Simulation summary

optB88-vdW predicts that Ru substituting for Ta in 2H-TaSe2 in P63/mmc (1 in 8) has a density of states within about 0.4 eV of the Fermi level of 0.475 states/eV per atom, a spin polarisation near the Fermi level of -0.34 %, a net spin moment of the cell of 0.377 μB and a largest spin moment on one atom of 0.076 μB.
optB86b-vdW gives LaRhNiSnAs in P4/nmm a density of states within about 0.2 eV of the Fermi level of 0.626 states/eV per atom.
PET-OMat-S (machine-learned potential) gives ErRuAuSn in No. 119 (remark: doubtful: the cell and its end members may not have kept one structure) an energy of mixing from ErAu2Sn and ErRu2Sn in the Fm-3m structure of 197.7 meV/atom.
r²SCAN+rVV10 predicts that an atomically thin sheet of SnGeSSe in No. 11 (2 layers thick) has an electron affinity of 3.85 eV.
MACE-MPA-0 (machine-learned potential) predicts that Al2BiSbO8 in Cmmm (remark: without LO-TO splitting) has a highest zone-center phonon of 711 cm⁻¹.
r²SCAN+D3(BJ) gives ScPtAu in No. 107 a formation energy of -1.00 eV per atom.
HSE06 gives the La₅NS₄ (112̄0) surface in No. 166 (thickness t = 7.9 Å) a density of states within about 0.2 eV of the Fermi level of 0.486 states/eV per atom.
EAM (force field) gives MoFe₄ in No. 2 an elastic constant C44 of 112.4 GPa, a Poisson's ratio (Hill average) of 0.304, a longitudinal speed of sound in a polycrystal of 5.878 km/s, a transverse speed of sound in a polycrystal of 3.121 km/s and an elastic Debye temperature of 448.5 K.